Simulation summary

crystal & symmetry & system & theory & result \\
\hline
TiV$_{2}$N & P4/nmm, no. 129 & (100) facet, terminated by TiV$_{2}$N over TiV$_{2}$N & r2SCAN meta-GGA & outer atoms move out from slab middle (V) -0.03 Å; outer atoms move out from slab middle (Ti) -0.18 Å; outer atoms move out from slab middle (N) -0.10 Å \\
BaY$_{2}$Si$_{2}$O$_{7}$F$_{2}$ & P$\bar{1}$, no. 2 & (10$\bar{3}$) facet, terminated by half a layer of O over half a layer of O and F & r2SCAN meta-GGA & outer atoms move out from slab middle (O) -0.33 Å \\
HfWSi & Pnma & (100) surface, ending in Si over W & r2SCAN meta-GGA & outer atoms move out from slab middle (Si) -0.03 Å \\
Sr$_{2}$Au$_{4}$Ge$_{3}$Si & P$\bar{4}$m2, no. 115 & (001) facet, terminated by half a layer of Au over Ge & r2SCAN meta-GGA & outer atoms move out from slab middle (Au) -0.51 Å \\
silicon hexaboride & R$\bar{3}$m, no. 166 & (10$\bar{1}$4) facet, terminated by B over 2 B & r2SCAN meta-GGA & outer atoms move out from slab middle (B) -1.19 Å \\
CaLa$_{2}$C & P$\bar{3}$m1, no. 164 & (10$\bar{1}$0) facet, terminated by La over CaC & r2SCAN meta-GGA & outer atoms move out from slab middle (La) -0.13 Å \\
Sc$_{6}$Pd$_{5}$Ge & Immm, no. 71 & (001) facet, terminated by Sc$_{2}$Pd$_{2}$ over Sc$_{2}$PdGe & r2SCAN meta-GGA & outer atoms move out from slab middle (Pd) -0.28 Å; outer atoms move out from slab middle (Sc) 0.05 Å \\
Nb$_{5}$Ni$_{4}$P$_{4}$ & I4/m, no. 87 & (110) facet, terminated by Ni over NbNiP & r2SCAN meta-GGA & outer atoms move out from slab middle (Ni) -0.29 Å \\